DFT results

compound	space group	functional	result
hexagonal lanthanum indate (LaInO3)	P6_3cm, no. 185	DFT-r2SCAN	11 component of the elastic stiffness tensor in Voigt notation 198 GPa; 12 component of the elastic stiffness tensor in Voigt notation 99.8 GPa; 13 component of the elastic stiffness tensor in Voigt notation 114 GPa; 33 component of the elastic stiffness tensor in Voigt notation 213 GPa; 44 component of the elastic stiffness tensor in Voigt notation 62.9 GPa
monoclinic Ba2SiSe5	Cm, no. 8	r²SCAN+rVV10 and r²SCAN	44 component of the elastic stiffness tensor in Voigt notation 7.3 GPa; 55 component of the elastic stiffness tensor in Voigt notation 7.2 GPa; 66 component of the elastic stiffness tensor in Voigt notation 13.8 GPa; 15 component of the elastic stiffness tensor in Voigt notation 2.3 GPa; 25 component of the elastic stiffness tensor in Voigt notation 2.7 GPa; 35 component of the elastic stiffness tensor in Voigt notation -7.9 GPa